DFT results

Crystal  Method  Remark  Result
BaF2(111) (Fm-3m) covered by RbLaO2(10-14) (R-3m), coincidence cell 2  r²SCAN+rVV10  -  work of separation 0.525 J/m²; shortest distance across 2.59 Å; interface dipole -0.637 eV
Bi2Sn2O7(110) (Fd-3m) covered by CaF2(110) (Fm-3m)  r²SCAN+rVV10  -  work of separation 0.818 J/m²; shortest distance across 2.15 Å; interface dipole -0.906 eV
Im-3m V(110) on I-42m Cu2WS4(001)  r²SCAN+rVV10  this method failed a lab check: work of separation  work of separation 2.71 J/m²
ZnTe(100) (F-43m) covered by PdSe(001) (P4_2/mbc)  r²SCAN+rVV10  -  work of separation 0.729 J/m²; shortest distance across 2.47 Å; interface dipole 0.630 eV